Simulation summary

CrPd14Ag [P4/mmm], B_i^{0}, 32-atom cell, from the pure elements by DFT (PBEsol) => E_form -1.00 eV